{"compound": "Y4GaGe3", "space_group": "#25", "method": "r2SCAN", "elastic constant (C11) [GPa]": 160, "elastic constant (C12) [GPa]": 61.8, "elastic constant (C13) [GPa]": 23.2, "elastic constant (C22) [GPa]": 155, "elastic constant (C23) [GPa]": 38.4, "elastic constant (C33) [GPa]": 184}
{"compound": "YScAu2", "space_group": "P4/mmm", "method": "r2SCAN", "nearest neighbours (Sc–Au) [Å]": 2.91, "nearest neighbours (Y–Au) [Å]": 3.13}
{"compound": "La4Zr3O12", "space_group": "#2", "method": "r2SCAN", "hole mass (at 7° from [1−10]) [m_e]": 2.0, "hole mass (at 7° from [110]) [m_e]": 34}
{"compound": "Zr2FePdSb2", "space_group": "#122", "method": "r2SCAN", "hole mass (in the ab plane) [m_e]": 1.3, "hole mass (along c) [m_e]": 9.2}
{"compound": "Y3Sn5Bi2", "space_group": "#65", "method": "r²SCAN+rVV10", "states at the Fermi level [per eV per atom]": 0.42}
{"compound": "MgCo2Ga3", "space_group": "#63", "method": "r2SCAN", "energy of formation [eV per atom]": -0.17}
{"compound": "CsNa2CrS4", "space_group": "#121", "method": "r²SCAN+rVV10", "energy of formation [eV per atom]": -1.05}
{"compound": "Ba2CePtO6", "space_group": "#225", "method": "r2SCAN", "shear modulus [GPa]": 67.3, "Young's modulus [GPa]": 176, "Poisson ratio": 0.31, "density [g/cm³]": 7.81, "hydrostatic bulk modulus [GPa]": 153, "universal anisotropy index": 0.45}
{"compound": "LiCu2Sn", "space_group": "#194", "method": "r2SCAN", "interband ε2 (3 eV)": 21, "interband ε2 (5 eV)": 6.2}
{"compound": "RbPdPuS3", "space_group": "#11", "method": "r²SCAN+rVV10", "calculated band gap [eV]": 0.00}
{"compound": "HfGeTe3", "space_group": "#62", "method": "r²SCAN+rVV10", "electrons per atom (filled shells, Te 5p)": 4.3, "band centre from the valence band top (filled shells, Te 5p) [eV]": -2.81}
{"compound": "Ga3Al7", "space_group": "C2/m", "method": "r2SCAN", "width of hyperbolic range [eV]": 0.00, "mean interband ε2 from 800 to 2500 nm": 57}
{"compound": "ordered W0.875Mo0.125Se2", "space_group": "#187", "method": "r²SCAN+rVV10", "bulk modulus [GPa]": 52}
{"compound": "CuSeO4", "space_group": "C2/c", "method": "r²SCAN+U", "nearest neighbours (Se–O) [Å]": 1.65, "nearest neighbours (Cu–O) [Å]": 1.94}
{"compound": "KZnSeF", "space_group": "#186", "method": "r2SCAN", "nearest neighbours (Zn–F) [Å]": 1.96, "nearest neighbours (Zn–Se) [Å]": 2.46, "nearest neighbours (K–F) [Å]": 2.55}
{"compound": "Sc3SnO", "space_group": "#221", "method": "r2SCAN", "nearest neighbours (Sc–O) [Å]": 2.22, "nearest neighbours (Sc–Sn) [Å]": 3.13}
{"compound": "Na5AmO4", "space_group": "#71", "method": "r2SCAN", "energy of formation [eV per atom]": -1.81}
{"compound": "RbCuMnS3", "space_group": "#11", "method": "r2SCAN", "calculated band gap [eV]": 0.00}
{"compound": "Ti2MnFe", "space_group": "#225", "method": "r2SCAN", "unscreened plasma energy of free electrons [eV]": 5.82, "lowest plasmon [eV]": 15.65, "sunlight absorbed by an opaque piece [%]": 43, "daylight through a 10 nm film [%]": 28, "mean interband ε2 from 800 to 2500 nm": 22}
{"compound": "CsKOsBr6", "space_group": "#5", "method": "r²SCAN+rVV10 shifted to the HSE06 gap", "refractive index at long wavelengths": 1.90, "electronic permittivity": 3.63, "refractive index at 589 nm": 2.15, "birefringence at long wavelengths": 0.059, "birefringence at 589 nm": 0.231, "onset of direct absorption at 1 per μm [eV]": 1.66}
{"compound": "Sr4CoFeO8", "space_group": "#65", "method": "r²SCAN+U", "Curie temperature [K]": 40, "mean field temperature [K]": 739, "Curie Weiss temperature [K]": 648}
{"compound": "HfS", "space_group": "#109", "method": "r2SCAN", "shear modulus [GPa]": 106, "Young's modulus [GPa]": 260, "Poisson ratio": 0.23, "density [g/cm³]": 10.2, "hydrostatic bulk modulus [GPa]": 161, "universal anisotropy index": 0.18}
{"compound": "LiUI6", "space_group": "#162", "method": "r²SCAN+rVV10", "nearest neighbours (U–I) [Å]": 2.92, "nearest neighbours (Li–I) [Å]": 2.95}
{"compound": "YAgSnTe3", "space_group": "#63", "method": "r²SCAN+rVV10", "mean Bader charge (Ag) [e]": -0.05, "mean Bader charge (Y) [e]": 1.83, "mean Bader charge (Sn) [e]": 0.82, "mean Bader charge (Te) [e]": -0.87}
{"compound": "ThRu3Si2", "space_group": "P6/mmm", "method": "r2SCAN", "unscreened plasma energy of free electrons [eV]": 4.68, "least unscreened plasma energy over polarisations [eV]": 2.59, "lowest plasmon [eV]": 17.42, "sunlight absorbed by an opaque piece [%]": 41, "daylight through a 10 nm film [%]": 24, "width of hyperbolic range [eV]": 0.00}
{"compound": "Sr3Ag7Ga2", "space_group": "#166", "method": "r2SCAN", "nearest neighbours (Ag–Ga) [Å]": 2.70, "nearest neighbours (Ag–Ag) [Å]": 2.91, "nearest neighbours (Sr–Ga) [Å]": 3.38, "nearest neighbours (Sr–Ag) [Å]": 3.40}
{"compound": "BaAg2Al6", "space_group": "P4/mmm", "method": "r2SCAN", "mean Bader charge (Ba) [e]": 1.23, "mean Bader charge (Ag) [e]": -1.30, "mean Bader charge (Al) [e]": 0.23}
{"compound": "SrFeF5", "space_group": "#15", "method": "r²SCAN+U", "nearest neighbours (Fe–F) [Å]": 1.88, "nearest neighbours (Sr–F) [Å]": 2.38}
{"compound": "YNi2Sn2", "space_group": "#129", "method": "r2SCAN", "colour CIELAB (L*)": 71, "colour CIELAB (a*)": 1, "colour CIELAB (b*)": 4, "colour CIELAB (C*)": 4}
{"compound": "HfPd6Ge", "space_group": "Cmmm", "method": "r2SCAN", "electrons per atom (filled shells, Hf 5d)": 2.7, "band centre from the Fermi level (filled shells, Hf 5d) [eV]": -3.56, "electrons per atom (filled shells, Pd 4d)": 9.3, "band centre from the Fermi level (filled shells, Pd 4d) [eV]": -3.30, "electrons per atom (filled shells, Ge 4s)": 1.5, "band centre from the Fermi level (filled shells, Ge 4s) [eV]": -9.00}
{"compound": "RbCuTiS3", "space_group": "#11", "method": "r2SCAN", "calculated least direct gap [eV]": 0.38}
{"compound": "HfTiC", "space_group": "#59", "method": "r2SCAN", "calculated band gap [eV]": 0.00}